Simulation summary

| compound | space group | case | method | remark | result |
|---|---|---|---|---|---|
| defect pyrochlore CsTaTeO$_{6}$ (301) | Imma | - | r2SCAN | may be polar | E$_{surf}$ 1.20 J m⁻² |
| intermetallic PtIn | Pm$\bar{3}$m | - | r2SCAN | - | shear modulus μ 20 GPa; elastic modulus (E) 57 GPa |
| TlInSe$_{2}$ (thallium indium selenide) | R$\bar{3}$m | - | r2SCAN | - | ε$_{elec}$ from r2SCAN 11.00 |
| AgHgCdGaS$_{4}$ | Pc | - | r2SCAN | - | calculated E$_{gap}$ 1.08 eV |
| LaNi2In2 | C2/m | (40-1) surface, no spin | PBEsol | - | E$_{surf}$ 1.03 J m⁻² |
| B$_{5}$As$_{3}$S$_{3}$ | Pna2$_{1}$ | - | r2SCAN+rVV10 | - | net magnetic moment μ 0.00 μB/atom |
| RbNbTeO$_{6}$ | Imma | neutral point defect V$_\text{O}$, O-rich | r2SCAN | - | formation energy 2.32 eV |
| CaNiSi2 | Cmcm | - | PBEsol | - | density 3.93 g/cm^3; D(E$_{F}$) 0.41 per eV per atom |